Computed values

r²SCAN predicts that the (100) surface of GeSiC in I-4m2 (6.6 Å film) has a computed band gap of 0.00 eV.
GGA-PBEsol predicts that the Pd_Si defect in Mg2SiO4 in Cmc21 (25% Pd) has a computed gap between filled and empty levels of 1.130 eV.